Calculated properties

PBEsol ΔSCF on HSE06 geometries predicts that a Ge atom (bonded to 4 Si at 2.41 to 2.70 Å; 2.1 Å from the defect's centre; 6.6 Å into the Si0.75Ge0.25 from the interface) at a Ge vacancy (charge -2; 7.7 Å into the Si0.75Ge0.25 from the interface) in a stack of SiO2 on Si0.75Ge0.25(001) strained to Si (remark: atoms' shifts narrowly missed their lab check; one small model of the interface; the alloy is an ordered stand-in) has a core-level Ge 2p binding-energy shift (relative to the mean line inside the Si0.75Ge0.25 without the defect) of -0.88 eV, an initial-state part of the Ge 2p shift (relative to the mean line inside the Si0.75Ge0.25 without the defect) of -0.82 eV and a final-state (screening) part of the Ge 2p shift (relative to the mean line inside the Si0.75Ge0.25 without the defect) of -0.06 eV.

r2SCAN ΔSCF on HSE06 geometries predicts that a Ge atom (bonded to 1 N at 1.92 Å and 3 Ge at 2.46 to 2.60 Å; bonded to the added N; 1.9 Å into the Ge from the interface) at a Ge dangling bond (backed by three Ge) with N in place of the Ge (charge 0; 1.2 Å into the Ge from the interface) in a stack of Al2O3 on Ge(001) (remark: atoms' shifts narrowly missed their lab check; one small model of the interface) has a core-level Ge 2p binding-energy shift (relative to the mean line inside the Ge without the defect) of 0.37 eV.

r2SCAN ΔSCF gives the Ge_Zr–N_O complex in baddeleyite (ZrO2) (charge +1, on the O site with 3 Zr at 2.05 to 2.16 Å, atom: Ge with 4 O at 1.79 to 1.98 Å and 1 N at 1.88 Å, part of the defect) (remark: such values missed their lab check) a core-level Ge 2p binding-energy shift (relative to Ge on Zr's site at charge 0) of -0.06 eV, an initial-state part of the Ge 2p shift (relative to Ge on Zr's site at charge 0) of 0.02 eV and a final-state (screening) part of the Ge 2p shift (relative to Ge on Zr's site at charge 0) of -0.08 eV.

r2SCAN ΔSCF on HSE06 geometries predicts that a Ge atom (bonded to 1 Si at 2.40 Å and 2 Ge at 2.44 to 2.59 Å; 2.1 Å from the defect's centre; 2.1 Å into the Si0.5Ge0.5 from the interface) at a Si vacancy (charge 0; 0.7 Å into the Si0.5Ge0.5 from the interface) in a stack of coherently strained Si0.5Ge0.5 on (001) silicon (remark: atoms' shifts narrowly missed their lab check; one small model of the interface) has a core-level Ge 2p binding-energy shift (relative to the mean line inside the Si0.5Ge0.5 without the defect) of -0.19 eV.

HSE06 ΔSCF gives a Ge atom (bonded to 4 Si at 2.41 to 2.62 Å; 3.5 Å from the defect's centre; 6.4 Å into the Si0.75Ge0.25 from the other interface) at a Ge vacancy (charge -2; 7.6 Å into the Si0.75Ge0.25 from the interface) in a stack of pseudomorphic Si0.75Ge0.25 on Si(001) (remark: atoms' shifts narrowly missed their lab check; one small model of the interface) a core-level Ge 2p binding-energy shift (relative to the mean line inside the Si0.75Ge0.25 without the defect) of -0.86 eV.

r2SCAN ΔSCF on HSE06 geometries predicts that a Ge atom (bonded to 4 O at 1.65 to 1.81 Å; 1.7 Å from the defect's centre; 4.2 Å into the amorphous GeO2 from the interface) at an O dangling bond (backed by one Ge) (charge -1; 5.1 Å into the amorphous GeO2 from the interface) in a stack of GeO2/Ge(001) (remark: atoms' shifts narrowly missed their lab check; one small model of the interface) has a core-level Ge 2p binding-energy shift (relative to the same atom without the defect) of -1.95 eV.

HSE06 ΔSCF on r2SCAN geometries gives the point defect Ag_Ge in Ge (at the measured lattice, charge +1, atom: Ge with 4 Ge at 2.45 to 2.48 Å, 4.0 Å from the defect) (remark: such values missed their lab check; the ground state's spin is unsure; one k-point can split like atoms by about 0.3 eV; less sure, as charge may have moved towards the hole) a core-level Ge 2p binding-energy shift (relative to the perfect crystal) of 0.12 eV.

r2SCAN ΔSCF predicts that the Ge_Al–Zr_Al complex in α-Al2O3 (charge -2, atom: Ge with 3 O at 2.03 to 2.04 Å and 1 Al at 2.48 Å, part of the defect) (remark: such values missed their lab check) has a core-level Ge 2p binding-energy shift (relative to Ge on Al's site at charge +1) of -5.04 eV, an initial-state part of the Ge 2p shift (relative to Ge on Al's site at charge +1) of -4.31 eV and a final-state (screening) part of the Ge 2p shift (relative to Ge on Al's site at charge +1) of -0.73 eV.

PBEsol ΔSCF on r2SCAN geometries gives the point defect Pd_Si in zinc-blende SiGe [F-43m] (an ordered alloy, charge -2, atom: Ge with 3 Si at 2.35 to 2.40 Å and 1 Pd at 2.39 Å, 2.4 Å from the defect) (remark: such values missed their lab check; the ground state's spin is unsure; one k-point can split like atoms by about 0.3 eV) a core-level Ge 2p binding-energy shift (relative to the perfect crystal) of -1.14 eV.

PBEsol ΔSCF on r2SCAN geometries predicts that the F_O–Ge_La complex in hexagonal La2O3 [P-3m1] (charge +2, on the O site with 6 La at 2.73 Å, atom: Ge with 4 O at 1.78 to 1.81 Å, part of the defect) (remark: such values missed their lab check) has a core-level Ge 2p binding-energy shift (relative to Ge on La's site at charge +1) of 0.07 eV.

r2SCAN ΔSCF predicts that the Ge_Y–N_O complex in cubic Y2O3 [Ia-3] (charge 0, on the Y site with 6 O at 2.25 to 2.33 Å, atom: Ge with 1 N at 1.83 Å and 3 O at 1.86 to 1.88 Å, part of the defect) (remark: such values missed their lab check) has a core-level Ge 2p binding-energy shift (relative to Ge on Y's site at charge +1) of -1.00 eV, an initial-state part of the Ge 2p shift (relative to Ge on Y's site at charge +1) of -0.82 eV and a final-state (screening) part of the Ge 2p shift (relative to Ge on Y's site at charge +1) of -0.18 eV.